Simulation summary

## BaAgSbSe₃ in P2₁/m
DFT-PBEsol results
electron effective mass: 0.26 m_e

## ordered Cd₀.₂₅Zn₀.₇₅Se₀.₅Te₀.₅ in P3m1
HISS results
electron effective mass: 0.14 m_e

## ordered MgSn₁.₅Ge₀.₅O₃ in Cm
DFT (r2SCAN) results
electron effective mass: 0.56 m_e

## CsKS in Pnma
optB88-vdW results
electron effective mass: 0.29 m_e

## YInSe3 in P3m1
DFT (LDA) results
electron effective mass: 0.15 m_e

## Mg₂CuInS₄ in I4̄2m
hybrid DFT (HSE06) results
electron effective mass: 0.23 m_e

## HfSn₃S₅Se₃ in Pm, sheet, 2L
HISS results
electron effective mass: 0.31 m_e

## Zn5S4Te in I-4
r2SCAN+D3(BJ) results
electron effective mass: 0.17 m_e

## K₂PdTe₂ in Cmc2₁
DFT (r2SCAN) results
electron effective mass: 0.52 m_e

## YBr₃ in R3̄, sheet, 1 layer thick
HISS results
electron effective mass: 1.11 m_e

## chalcopyrite AgGaSe₂ in I4̄2d
hybrid DFT (HSE06) results
electron effective mass: 0.12 m_e

## Mg2Ge2P3Sb in C2
DFT (r2SCAN) results
electron effective mass: 0.24 m_e

## CdSiP₂ in I4̄2d
HISS results
electron effective mass: 0.32 m_e

## ordered In₀.₅Ga₀.₅S in P6₃mc, sheet, 2L
PBEsol+D3(BJ) results
electron effective mass: 0.20 m_e

## SrGeN2 in I-42d
GLLB-SC results
electron effective mass: 0.33 m_e

## CsKPdH₆ in F4̄3m
SCAN+rVV10 results
electron effective mass: 0.78 m_e

## Ta₄Ru₂NiPdSn₄ in I4̄
HSE12s results
electron effective mass: 0.51 m_e

## Ca2HgBr6 in C2/m
DFT (LDA) results
electron effective mass: 0.37 m_e

## NaSbSe₂ in C2/m
TASK results
electron effective mass: 0.23 m_e

## Sb₆S₄Te₅ in Cm
mBEEF results
remark: doubtful: the result may have an error that comes from the set-up or the analysis
electron effective mass: 0.20 m_e

## ThOPo in P4/nmm
HSE06+D3(BJ) results
electron effective mass: 0.38 m_e

## trigonal K₂SiH₆
DFT (r2SCAN) results
electron effective mass: 0.44 m_e

## Cs2SnZn2Te4 in C2/m
DFT (r2SCAN) results
remark: doubtful
electron effective mass: 0.35 m_e

## ZnCd₅Se₃Te₂S in Pm
HLE17 results
electron effective mass: 0.15 m_e